HSE06 gives Br on S's site in 1T-HfS2 [P-3m1] (with the pure elements as reservoirs) (remark: not checked against measurements) a formation energy (E_F = E_g/2) of -0.18 eV, a favored charge state for the Fermi level at the gap center of 1 e, a defect formation energy at the valence band maximum (q = +1) of -1.11 eV and a defect formation energy at the valence band maximum (q = 0) of 0.60 eV. ωB97M-V/SMD//B3LYP-D4 predicts that the aqueous cleavage of the Si-O bond of Si(OH)3-OB(OH)3⁻ (a cluster model of borosilicate glass) by OH⁻ with N(CH3)4⁺ (3 further explicit waters, etchant at 1 mol/L, its parts already together, associative path) (remark: this method missed its lab check) has an activation free energy at 25 °C (largest rise from the reactants or any earlier minimum) of 64.0 kJ/mol and a base-10 logarithm of the per-bond Eyring rate in s⁻¹ at 25 °C and a pre-associated etchant concentration of 1 mol L⁻¹ of 1.6. HSE06 gives a complex of a N atom occupying an O lattice site and a missing Zn atom in ZnGaInO4 [P2/m] (ordered cation arrangement, at the O site with 2 Ga and 2 Zn nearest neighbours, mean distance 2.03 Å, net magnetization 0 μB in charge state -1 and 1 μB in charge state -2, metastable structure in charge state -1) (remark: one charge is never the lowest (negative U); a lower electronic state was found; such values missed their lab check) a luminescence band width at 0 K for capture of an electron by the defect with charge -1 of 0.46 eV. BEEF-vdW on rescaled rev-vdW-DF2 geometries predicts that H in a subsurface interstitial site below the N-terminated (10-11) face of TaN in the ε phase (8 H adatoms per cell (9.5 nm⁻²), the most weakly bound one moved to its preferred subsurface site no deeper than 2.15 Å while the rest remain adsorbed) (remark: the same calculation in rev-vdW-DF2 missed its lab check on pure metals) has an energy referenced to hydrogen adsorbed on the surface of 0.90 eV.